Simulation summary

According to HISS, the (100) Ga₅Mn₂ surface (P4/mbm) (film thickness 13.0 Å) has a net magnetization of 1.06 μB/atom. According to mBEEF, a neutral Ge-on-Nb antisite in Nb2Mn3Ge (R-3m) (24-atom cell) (remark: doubtful) has a M_tot per cell of 21.96 μB. According to r2SCAN, Ca_Y in Ag₂YSi₂ (I4/mmm) (1-in-5 replacement) has a mean density of states in a window of roughly ±0.4 eV centred on E_F of 0.221 states/eV per atom. According to r2SCAN+D3(BJ), GaAl₅S₆ (Cm) has a mean bond length at the Al site for 4-fold coordination of 2.364 Å. At the LDA level, Pd4AuSn (C2/m) (remark: doubtful: it includes the strain energy of another functional's geometry) shows a formation energy of -0.31 eV per atom. According to HSE06, the (001) Ir₄LaGe₆ surface (I4̄2m) (film thickness 4.5 Å) has a workfunction of 4.90 eV. According to PBEsol, the (010) AgLa₂F₈ surface (C2/m) (film thickness 16.9 Å) has a mean density of states in a window of roughly ±0.2 eV centred on E_F of 0.426 states/eV per atom. According to HSE06, Li_Zn in ZnCd₂PbSe₄ (Cm) (1-in-4 replacement) (remark: doubtful: the run may have ended in a false, metastable or unconverged electronic or spin state) has a theoretical HOMO-LUMO gap of 0.000 eV, a M_tot per cell of 0.000 μB and a maximum local spin moment of 0.086 μB. At the HISS level, the (001) surface of Pd2Ni (Immm) (12.2 Å film) shows a mean density of states in a window of roughly ±0.2 eV centred on E_F of 0.266 states/eV per atom and a spin polarization near the Fermi level of -23.45 %. At the r2SCAN level, the (101̄0) BiGa₃ surface (P6₃/mmc) (film thickness 11.4 Å) (remark: doubtful: it includes the strain energy of another functional's geometry) shows a surface formation energy of 0.23 J/m2. According to HSE06, Pt substituting for V in VIr3 (Pm-3m) (1 in 8) has a substitution energy of 3.05 eV. At the SevenNet-l3i5 (machine-learned potential) level, Co₄MgGe₆ (I4̄2m) shows a volume of 15.1 Å³/atom. According to SevenNet-l3i5 (machine-learned potential), V_Fe (q = 0) in FeTiSi (Pnma) (24-atom cell, μ_i = μ_i(pure element)) has a defect formation energy of 1.46 eV. According to PBEsol, the (110) Bi₃CuO₆ surface (P2/m) (film thickness 6.3 Å) has a theoretical smallest valence-to-conduction band gap at the same k-point of 0.713 eV. According to AM05, CdMgO₂ (I4̄2d) has a theoretical largest eigenvalue gap in the neighborhood of the Fermi level of 1.245 eV and a theoretical HOMO-LUMO gap of 1.245 eV. According to PBEsol+SOC, CuSmSb₂ (P4/nmm) has a net magnetization of 1.38 μB/atom.